Cr3Si-type Mo$_3$Sn, Ga$_\text{Sn}$ center, substitution level 1/8; SevenNet-0 (machine-learned potential); substitution energy E$_{sub}$: -0.68 eV